Calculated properties

thermal ALD of NiSi on Ni/Si-terminated NiSi(010) (axes b < a < c) from NiCp(NO), then SiHCl3, then H2, doses: 10 Pa for 2 s then 100 Pa for 10 s then 100 Pa for 10 s, with 5 s purges / a mean-field microkinetic model on RPBE//rev-vdW-DF2 (worse than guessing on published processes) (remark: this model missed its lab check; growth from the precursor alone may be false; the model has no sink for the precursor's carbon, so any that stays limits growth; some by-products' volatility is assumed; saturation is unsure, as dense layers rebuild the surface; no growth of NiSi, with solid SiO2 favoured; that may be false, as this functional puts deposition too far uphill; not yet steady) / net Ni deposition per ALD cycle at 100 °C: -0.0059 atoms/nm² / net Si deposition per ALD cycle at 100 °C: -0.0060 atoms/nm² / net Ni deposition per ALD cycle at 200 °C: 0.017 atoms/nm² / net Si deposition per ALD cycle at 200 °C: 0.0085 atoms/nm²